First-principles data

- triclinic KW5ReAsTe7 (P1): r2SCAN meta-GGA ΔEf -0.17 eV atom⁻¹
- hexagonal Ca9CdSiAs10 (P-6): r²SCAN+rVV10 ΔEf -0.70 eV atom⁻¹
- stannite Cu2HgGeTe4 (I-42m): r²SCAN+rVV10 ΔEf -0.12 eV atom⁻¹
- monoclinic Ba3Pt2Bi7 (P2/m): r²SCAN+rVV10 ΔEf -0.66 eV atom⁻¹
- tetragonal Ba2CeNbN4 (P4mm): r2SCAN meta-GGA ΔEf -1.26 eV atom⁻¹
- CuIr18O40 (Pmm2): r2SCAN meta-GGA ΔEf -0.86 eV atom⁻¹
- orthorhombic Y8HfN11 (Cmm2): r2SCAN meta-GGA ΔEf -1.69 eV atom⁻¹
- Sr4Pd (Cmmm): r²SCAN+rVV10 ΔEf -0.27 eV atom⁻¹
- HgZnTe2 (I-42d): HSE06 hybrid DFT ΔEf -0.45 eV atom⁻¹
- trigonal Zn6Ga10Ge9N26 (P3): r2SCAN meta-GGA ΔEf -0.39 eV atom⁻¹
- triclinic Bi15AuO8F32 (P1): r²SCAN+rVV10 ΔEf -2.31 eV atom⁻¹
- orthorhombic HfNiGe (Pnma): r²SCAN+rVV10 ΔEf -0.80 eV atom⁻¹
- orthorhombic Pd5Sb (Cmmm): r2SCAN meta-GGA ΔEf -0.29 eV atom⁻¹
- monoclinic Ni37B36 (C2): r2SCAN meta-GGA ΔEf -0.18 eV atom⁻¹
- tetragonal BiTa6O10(AsO4)5 (P-4): r²SCAN+rVV10 ΔEf -2.17 eV atom⁻¹
- orthorhombic Mn8Fe6Si4Bi5 (Cmmm): r2SCAN meta-GGA ΔEf 0.03 eV atom⁻¹
- monoclinic Gd3Si2O6Cl5 (C2/m): r2SCAN meta-GGA ΔEf -3.05 eV atom⁻¹
- monoclinic LaTa2O6 (C2/m): r2SCAN meta-GGA ΔEf -3.24 eV atom⁻¹
- trigonal Pt6TiV3Te3Se9S8 (P3): r2SCAN meta-GGA ΔEf -0.71 eV atom⁻¹
- orthorhombic Ca5Lu4Ge10 (Cmmm): r2SCAN meta-GGA ΔEf -0.73 eV atom⁻¹
- triclinic TaV2O6 (P1): r²SCAN+U ΔEf -2.71 eV atom⁻¹
- rhombohedral BaHfSb2 (R-3m): r2SCAN meta-GGA ΔEf -0.92 eV atom⁻¹
- hexagonal RbTi4TaO2N4 (P63/mmc): r²SCAN+rVV10 ΔEf -2.10 eV atom⁻¹
- Ni16Ge15Te (Pm): r2SCAN meta-GGA ΔEf -0.19 eV atom⁻¹